Simulation summary

formula	space group	case	theory	average surface energy of the two slab faces [J/m²]	mean tensile surface stress τ (in-plane average) [N/m]
B3 Ni7	P63mc, hexagonal	(0001) facet, terminated by Ni (out of 4 Ni) over 3 B and, on the other side, terminated by 3 Ni (out of 4 Ni) over 3 Ni	r2SCAN	2.49	0.3
Ge1 In4 S3	I4/mmm, tetragonal	(101) facet, terminated by InGe over InS and, on the other side, terminated by InS over InS and InS	r2SCAN	0.46	0.8